Computed values

FePtNi, thin (100)-oriented layer, about 8 Å thick (on the ordered crystal's own axes), with Co for the outermost Fe by HSE06 hybrid DFT => calculated band gap 0.00 eV
Ca2LaN2 (R-3m, rhombohedral), (11-20) facet, 3.7 Å film by DFT (PBEsol) => calculated band gap 0.00 eV